Simulation summary

DFT (PBEsol) gives FeGa₂ in #70 an arithmetic mean of the Voigt and Reuss shear moduli of 79.31 GPa, an aggregate Young's modulus Y (VRH) of 203.7 GPa, a highest phonon frequency at q = 0 for the cell used in the calculation of 311.6 cm^-1, a Poisson's ratio from the Hill-averaged bulk and shear moduli of 0.284, a longitudinal acoustic velocity (polycrystalline average) of 5.564 km s⁻¹ and an aggregate shear-wave velocity V_S of 3.055 km s⁻¹.
BEEF-vdW gives Te₂As₂S in #166 an electron effective mass m* of 0.10 m_e.
r2SCAN meta-GGA predicts that Nb₃Co₂Cu in #164 (-2% uniaxial strain along [11-20]) (remark: without LO-TO splitting) has a maximum zone-center phonon frequency (no LO-TO splitting) of 254 cm^-1.
r2SCAN meta-GGA predicts that CuAu-type NiPt has an atomic volume of 13 Å^3/atom.